{"compound": "bare Mo(110) surface", "system": "F atom (in F5W; bonded to W, and to Mo of the surface; one of 4 alike) of the adsorbed product of the step WF6 → WF5* + F*, coverage 0.89 per nm²", "method": "PBEsol ΔSCF on r2SCAN+rVV10 geometries", "remark": "not checked against measurements; the product may have lower forms", "ΔEB(F 1s) relative to W-bonded F in WF6 gas with the surface's pre-adsorption work function added [eV]": -3.85}
{"compound": "amorphous InGaZnO4 of low density (5.24 g/cm³)", "system": "In atom (bonded to 5 O; 2.59 Å from the defect) at interstitial H (charge -1; as a hydroxyl; nearest metals Zn at 2.5 Å, In at 2.5 Å, In at 2.6 Å, Zn at 2.6 Å and In at 3.6 Å)", "method": "HSE06 on r2SCAN geometries", "remark": "such values missed their lab check, which had only other elements; a learned potential made the glass; metals trap two of the electrons, and in HSE06 such forms are almost never as stable as charge +1; includes a lasting rearrangement of the glass", "¹¹⁵In nuclear quadrupole coupling constant (C_Q) [MHz]": 193}
{"compound": "gas-phase dipolar dissociation e⁻ + InS → In⁺ + S⁻ + e⁻", "method": "PBE0-D3(BJ)//ωB97X-D3(BJ)", "remark": "not checked against measurements", "0 K thermochemical threshold energy [eV]": 6.84}
{"compound": "amorphous SiO2 surface bearing 4.1 OH groups per nm²", "system": "reaction O-H* + HBpin → O-B(pin)* + H2 (HBpin = pinacolborane), 1.45 nm² cell, gas at 10 Pa", "method": "transition-state theory on ωB97M-V//r2SCAN+rVV10", "remark": "r2SCAN+rVV10 missed its lab check on sticking probabilities; one patch of a glass that a learned potential made; the slab has a lower form", "log₁₀ of the net reaction rate per surface site (s⁻¹) at 150 °C, side reactions ignored": -6.9, "log₁₀ of the net reaction rate per surface site (s⁻¹) at 250 °C, side reactions ignored": -5.9, "log₁₀ of the net reaction rate per surface site (s⁻¹) at 350 °C, side reactions ignored": -5.3, "log₁₀ of the net reaction rate per surface site (s⁻¹) at 450 °C, side reactions ignored": -4.8}
{"compound": "cubic aluminum antimonide", "system": "substitutional Zn impurity at the Al site (Zn(Al)), charge -1", "method": "DFT (PBEsol)", "isotropic on-site force constant of Zn [eV/Å²]": 5.8}
{"compound": "polar Pca2₁ phase of HfO2 with 3.12 cat.% Sc and 3.12 cat.% Ta", "system": "stress-free, one quasi-random Hf30ScTaO64 cell, uniform polarization reversal with the polar and spacer layers swapping roles", "method": "HSE06 on r2SCAN+rVV10 geometries", "remark": "not checked against measurements; may be too low, as this method's own top may lie elsewhere", "ΔEsw (switching barrier) [meV per formula unit]": 42.0}
{"compound": "freestanding Hf0.5Zr0.5O2 membrane with (011) faces and 5 cation layers, derived from the monoclinic P21/c polymorph", "system": "Hf and Zr in alternate planes, bare", "method": "r2SCAN+rVV10", "remark": "not checked against measurements", "avg. cation Bader charge, cation layer no. 1 from higher-vacuum-level surface [e]": 2.57, "avg. cation Bader charge, cation layer no. 2 from higher-vacuum-level surface [e]": 2.65, "avg. cation Bader charge, cation layer no. 3 from higher-vacuum-level surface [e]": 2.66, "avg. cation Bader charge, cation layer no. 4 from higher-vacuum-level surface [e]": 2.65, "avg. cation Bader charge, cation layer no. 5 from higher-vacuum-level surface [e]": 2.59}
{"compound": "gas-phase reaction Al(CH3CH(CH3)O)(CH3)2 + cyclo[CH2SiH2CH2SiH2] → Al(CH2SiH2CH2SiH2CH3)(CH3CH(CH3)O)(CH3)", "system": "second reactant: a molecular model of a carbosilane ring of two Si; surface modeled: a low-k organosilicate", "method": "PBE0-D3(BJ)//ωB97X-D3(BJ)", "remark": "not checked against measurements; another of the model's groups binds in the highest saddle, which may lie too low", "activation enthalpy at 298 K relative to the separated reactants on the singlet surface [kJ/mol]": 78.6}
{"compound": "gaseous Hf(OH)2⁺", "system": "doublet, cation of: dihydroxohafnium", "method": "ωB97X-D3(BJ)", "Hf partial atomic charge (Hirshfeld) [e]": 1.16, "Hirshfeld charge on each OH ligand [e]": -0.08, "Hirshfeld spin population on the Hf atom": 0.97, "net Hirshfeld spin on each coordinated OH group": 0.01}
{"compound": "monolayer MoS2", "system": "one impact of a neutral 25 eV H atom, incident along the normal, aimed at a point 0.1 Å from the highest Mo atom, on a line that passes 1.77 Å from S at the top and 1.80 Å from S at the top, slab at 0 K, depths below the host's highest atom, negative above it", "method": "r2SCAN molecular dynamics", "remark": "one trajectory, not a mean", "projectile's kinetic energy 0.1 fs into the simulation [eV]": 25.06, "projectile's kinetic energy 1 fs into the simulation [eV]": 25.05, "projectile's kinetic energy 2 fs into the simulation [eV]": 24.87, "projectile's kinetic energy 2.9 fs into the simulation [eV]": 24.55, "projectile's kinetic energy 3.8 fs into the simulation [eV]": 24.19, "projectile's kinetic energy 5 fs into the simulation [eV]": 1.46}
{"compound": "3.12 cat.% Y + 3.12 cat.% Sc co-doped tetragonal ZrO2 (P42/nmc) with compensating O vacancies on 1.56% of O sites", "system": "stress-free, one quasi-random Zr30YScO63 cell", "method": "DFT (PBEsol)", "remark": "the same calculation in r2SCAN+rVV10 missed its lab check", "energy relative to the polar orthorhombic Pca2_1 phase [meV per formula unit]": 2.1}
{"compound": "a-InGaO (In:Ga = 1:2)", "system": "O atom (bonded to 2 In and 2 Ga; 3.77 Å from the defect) at an O vacancy holding one H (charge -1; as H on metal; the missing O was bonded to 2 In and 2 Ga; nearest metals Ga at 1.9 Å, Ga at 2.4 Å, In at 2.5 Å, In at 2.6 Å and In at 2.7 Å)", "method": "r2SCAN meta-GGA", "remark": "not checked against measurements; a learned potential made the glass; metals trap two of the electrons, and in HSE06 such forms are almost never as stable as charge +1; without the cell's charged background, about 0.2 eV higher per unit of positive charge; with the core hole its sign may differ", "initial-state ΔBE(O 1s) vs. the O mean in the defect-free film [eV]": 0.02, "O 1s binding energy shift in the initial-state approximation, relative to the same atom without the defect [eV]": 0.05}
{"compound": "Ru(0001)-(2×2) with 0.25 ML of O in hcp sites", "system": "surface O atom (bonded to 3 Ru, and to Al of the adsorbate; 0.2 Å above the adsorbate-free surface's top heavy atom) beside reacted AlMe3 (split into C2H6Al (on O and Ru) and CH3 (on Ru)), coverage 0.99 per nm²", "method": "r2SCAN ΔSCF on r2SCAN+rVV10 geometries", "remark": "its lab check passed, but had no case like this; other products may be lower", "O 1s core-electron binding energy (CEBE) from EF on a scale anchored to one measured line [eV]": 530.61}
{"compound": "the sixth intermediate in the aqueous cleavage of the Si-N bond of Si(NH2)3-NHSiH3 (a cluster model of silicon nitride) by H2SO4", "system": "3 further explicit waters, etchant at 1 mol/L, its parts already together, associative path; at this point: adduct", "method": "B3LYP-D4/C-PCM", "internuclear distance of the scissile Si–N bond to the leaving group [angstrom]": 1.979}
{"compound": "Na atom inserted into amorphous SiOCN containing 11% H", "system": "charge +1, Fermi level at mid-gap, mean over cells' lowest sites", "method": "HSE06 on r2SCAN geometries", "remark": "not checked against measurements; the glass is a bond-switching model; the glass settled further in some cells", "E_sol vs. isolated Na atom [eV]": -2.49}
{"compound": "extra Co atom in borosilicate glass with four B to 15 Si", "system": "charge 0, mean over cells' lowest sites", "method": "r2SCAN meta-GGA", "remark": "the glass is a bond-switching model", "atoms-in-molecules (AIM) charge on Co [e]": 0.72, "net spin magnetization [μB]": 2}